DFT results

PBEsol on HSE06 geometries run on monoclinic hafnium dioxide in P21/c, Sn(Hf)-Sn(Hf) complex, charge -1, spin 1/2, about C1 symmetry, nucleus: O with 3 Hf at 2.12 to 2.20 Å and 1 Sn at 2.36 Å, 2.36 Å from the atom with the most spin (remark: this charge is never the stable one) finished: ¹⁷O A_iso = -45.4 MHz, uniaxial hyperfine constant b of the oxygen-17 nucleus (A∥ = a + 2b) = -7.91 MHz, N↑ − N↓ in the atom's Voronoi cell = 0.067 electrons